Simulation summary

monoclinic potassium europium palladium oxide KEuPdO3 in C2/m, monoclinic | DFT-r2SCAN | mean phonon frequency 258 1/cm | Debye temp. (from avg. phonon frequency) 494 K | widest phononic band gap 124 1/cm | energy of zero-point lattice vibrations 47.9 meV per atom | heat capacity per unit mass at constant volume and 298 K 0.371 kJ/(kg K)
tetragonal sodium uranium oxide Na4UO5 in I4/m, tetragonal | DFT-r2SCAN | heat capacity per unit mass at constant volume and 298 K 0.508 kJ/(kg K)
ZnNi2TeO6 in Pnnm | r2SCAN+U (remark: has imaginary modes; without LO-TO splitting) | highest-frequency Γ mode without LO–TO splitting 843 1/cm
monoclinic calcium cobalt scandium oxide Ca6Co3ScO12 in C2, monoclinic | r2SCAN+U (remark: without LO-TO splitting) | highest-frequency Γ mode without LO–TO splitting 653 1/cm
SrGeIrO6 in P-31c, at 600 K | DFT-r2SCAN | κL along a 4.1 W m⁻¹ K⁻¹ | b-axis lattice thermal conductivity 4.1 W m⁻¹ K⁻¹ | c-axis phonon thermal conductivity kph 2.0 W m⁻¹ K⁻¹
tetragonal titanium tantalum oxide TiTaO4 in I41md, tetragonal | r2SCAN+U | sum of the elastic compliance constants s11 and s12 at 0 K 2.64 1/TPa | compliance coefficient S13 (0 K) -1.15 1/TPa | compliance coefficient S33 (0 K) 3.84 1/TPa
Tl2Nb6VCl18 in R-3 | r2SCAN+U | phonon contribution to the Helmholtz free energy (T = 50 K) 34 meV per atom | phonon contribution to the Helmholtz free energy (T = 100 K) 30 meV per atom | phonon contribution to the Helmholtz free energy (T = 200 K) 11 meV per atom | phonon contribution to the Helmholtz free energy (T = 298 K) -18 meV per atom | phonon contribution to the Helmholtz free energy (T = 600 K) -149 meV per atom | phonon contribution to the Helmholtz free energy (T = 1000 K) -383 meV per atom
tetragonal (NH4)2VO(P2O7) in P4bm, tetragonal | r2SCAN+U+rVV10 and HSE06 (remark: has imaginary modes) | electronic part of the relative permittivity (εel) 2.55 | index of refraction (n) 1.60 | double refraction 0.059 | normal-incidence reflectivity from ε∞ 0.053 | αel 15.8 Å³ per formula unit | max. polar LO freq. 3537 1/cm
trigonal W2MoSe2S4 in P3m1, trigonal | r2SCAN and r2SCAN+rVV10 | total (electronic + ionic) dielectric constant 11.0
orthorhombic bismuth indium selenide BiIn2Se4 in Imma, orthorhombic, at 300 K | r2SCAN+rVV10 | cubic anharmonic force as a percentage of the harmonic force at classical thermal displacements 26 | Γ_4ph as a percentage of Γ_total for heat-carrying phonons 10 | wave-like tunneling share of κL in percent 31
MgTe in R-3m, at 300 K | r2SCAN+rVV10 | κL along a 9.1 W m⁻¹ K⁻¹ | b-axis lattice thermal conductivity 9.1 W m⁻¹ K⁻¹ | c-axis phonon thermal conductivity kph 1.4 W m⁻¹ K⁻¹
tetragonal lanthanum yttrium molybdenum oxide LaYMo2O8 in I-4, tetragonal | r2SCAN+U (remark: has imaginary modes) | minimum phonon frequency (negative if imaginary) -50 1/cm | max. phonon frequency 838 1/cm | highest long-wavelength LO phonon frequency ωLO 838 1/cm